Calculated properties

[r2SCAN meta-GGA] Mg3Cu4Al2 (space group C2/m): interband ε2 (0.5 eV) = 83, interband ε2 (0.75 eV) = 69, interband ε2 (1 eV) = 67, interband ε2 (1.25 eV) = 39, interband ε2 (1.5 eV) = 32, interband ε2 (2 eV) = 25
[r2SCAN meta-GGA] Rb₄CoH₆ (space group Im-3m): interband ε2 (3 eV) = 0.09, interband ε2 (5 eV) = 0.67
[r2SCAN meta-GGA] SrIrGa (space group P4/nmm): interband ε2 (3 eV) = 11, interband ε2 (5 eV) = 4.6
[r2SCAN meta-GGA] Co3Ni (space group Pm-3m): interband ε2 (0.5 eV) = 72, interband ε2 (0.75 eV) = 41, interband ε2 (1 eV) = 35, interband ε2 (1.25 eV) = 24, interband ε2 (1.5 eV) = 22, interband ε2 (2 eV) = 17
[r2SCAN meta-GGA] Ru₃Ir₅ (space group I-4m2): interband ε2 (3 eV) = 21, interband ε2 (5 eV) = 5.7
[r2SCAN meta-GGA] Ti₂FeCo₃ (space group R-3m): interband ε2 (3 eV) = 21, interband ε2 (5 eV) = 7.9
[r2SCAN+rVV10] CsEuS₂ (space group R-3m): interband ε2 (3 eV) = 0.88, interband ε2 (5 eV) = 3.3
[r2SCAN meta-GGA] Sr₂Pd₆CuGe (space group C2/m): interband ε2 (3 eV) = 10, interband ε2 (5 eV) = 4.0